Simulation summary

r²SCAN+D3(BJ) run on BiS3Sb3Te3 (No. 8), 2D sheet, 1L finished: nearest-neighbor distance averaged over all atoms = 2.790 Å, vertical distance between the top and bottom atoms = 7.027 Å, a = 4.111 Å, b lattice parameter = 7.148 Å
r2SCAN run on Au2La, (110) thin film, ≈8-Å-thick layer finished: density of states within about 0.2 eV of the Fermi energy = 0.713 states/eV per atom
LDA run on SrSO3 (strontium sulfite) (No. 11) (remark: doubtful: it includes the strain energy of another functional's geometry) finished: formation energy = -2.53 eV/atom [lab value: SrSO3 (phase not stated): formation enthalpy = -1177 kJ/mol (298 K)]
PBEsol run on (110)-oriented Pb2SeTe surface (No. 26), 12.7 Å thick film (remark: doubtful) finished: surface energy σ = 0.14 J/m²